V (vanadium metal) in Im-3m, neutral H interstitial (Hᵢ), 32-atom host supercell, chemical potentials taken from the elemental phases by MACE-MPA-0 (machine-learned potential) -> defect formation energy -0.5 eV
CdZnSnO₄ (cadmium zinc tin oxide) in Pmma, substitutional Sb impurity at the Sn site (SbSn), substitution level 1/4 by PBE (remark: doubtful) -> energy of substitution 0.9 eV
Mg₆SeTe₅ in P-3m1, (10-10) face, t_film = 3.6 Å by PBEsol -> surface energy 0.5 J m⁻²
SnSiO₄ in Cmmm, (010) face, t_film = 12.9 Å by PBEsol -> surface energy 1.2 J m⁻²
CrZn3As2Cl2 in Cmm2, neutral As-on-Zn antisite (site 1 of 2), 32-atom cell by HSE06 -> total spin moment m_s of the cell 13 μ_B, largest on-site spin moment 3.301 μ_B
SrCa3 in Pm-3m by SevenNet-l3i5 (machine-learned potential) -> elastic Debye temperature θ_D 173.4 K
AlCl₃ (aluminium trichloride) in C2/m, atomically thin sheet, 1 monolayer by r2SCAN+rVV10 -> electron affinity χ 2.0 eV
Ga₆PAs₅ in P3m1, neutral missing As atom (VAs) (site 5 of 5), 36-atom host supercell, chemical potentials taken from the elemental phases by PBEsol+D3(BJ) -> defect formation energy 3.0 eV
ScGa₃O₆ (scandium gallium oxide) in R3 by PBEsol -> volume 10 Å³ per atom
Rb₂MoAgCl₆ (rubidium molybdenum silver chloride) in Fm-3m, neutral missing Rb atom (VRb), 30-atom host supercell by vdW-DF-C09 (remark: doubtful) -> total spin moment m_s of the cell 8 μ_B
ScNbGa₂Sb₂ (scandium niobium gallium antimonide) in Amm2 by MACE-MPA-0 (machine-learned potential) -> isotropic shear modulus μ (Hill approximation) 44.17 GPa, Hill-averaged Young's modulus 114.1 GPa
Ta₂NbCN₂ in Amm2, (010) face, t_film = 4.6 Å by LDA -> mean nearest-neighbour distance 2.006 angstrom, vertical distance between the film's topmost and bottommost nuclei 3.482 angstrom, minimum interatomic distance 1.991 angstrom
In2Ga2As3Sb in R3m, (11-20) surface, 10.6 Å film by PBEsol -> electron affinity χ 4.2 eV
Ge₃SSeTe in Cm by HSE06@PBE -> calculated band gap 0.6 eV
Al5GaN6 in C2/m by SevenNet-l3i5 (machine-learned potential) -> volume 9 Å³ per atom
LaPd2Sb2 in P4/nmm, (100) surface, 9.3 Å film by r2SCAN -> mean nearest-neighbour distance 2.731 angstrom, vertical distance between the film's topmost and bottommost nuclei 7.675 angstrom, minimum interatomic distance 2.581 angstrom
B2 TiZn in Pm-3m, neutral Ti-on-Zn antisite, 32-atom cell, Zn-rich by PBEsol -> defect formation energy 1.3 eV
wurtzite mercury(II) sulfide in P6₃mc, (10-10) face, t_film = 14.4 Å by r2SCAN+D4 -> calculated smallest direct gap 0.545 eV [measured: bulk HgS (red HgS, P3121): band gap = 2.1 eV]
Ga3AlAs4 in Cm by LDA -> minimum interatomic distance 2.431 angstrom
WP in P-6m2, S substituting for P, 25% S by WC -> N(E) within ~0.4 eV of E_F 0.398 states/eV per atom
In₂TeSe in Cm, atomically thin sheet, 1 monolayer by PBE+D3 (remark: doubtful: it includes the strain energy of another functional's geometry) -> enthalpy of formation -0.4 eV per atom
BaSrZrTiO₆ in I-4 by PBE (remark: doubtful: the cell and its end members may not have kept one structure) -> ΔE_mix vs. I-42m BaSrZr₂O₆ and I-42m BaSrTi₂O₆ 4.590 meV atom⁻¹
Ga₃AlN₄ (gallium aluminum nitride) in Cm, (010) face, t_film = 4.8 Å by WC (remark: doubtful: it includes the strain energy of another functional's geometry) -> surface energy 2.1 J m⁻²
InGaSSe in R3m, atomically thin sheet, 1 monolayer by r2SCAN+D3(BJ) -> enthalpy of formation -0.7 eV per atom